Calculated properties

CF2 on the fully Si–F terminated Si(111) surface, coverage 0.87 per nm², reacted: CF3 (with F from the surface, on Si) by rev-vdW-DF2//r2SCAN+rVV10 (remark: not checked against measurements; an idealized termination; other products may be lower) -> reactive adsorption energy from the gas (negative if exothermic) -1.25 eV
anatase O2Ti (I4_1/amd), zinc incorporated on the titanium sublattice, M_tot = 2 μ_B at q = +2, M_tot = 1 μ_B at q = +1 by DFT (r2SCAN) (remark: the same atoms are lower as another defect; one charge would lose its carrier to a band) -> mass-weighted displacement ΔQ between the charge states (+2/+1) 1.88 amu^½ Å, largest displacement of an atom between the charge states (+2/+1) 0.13 Å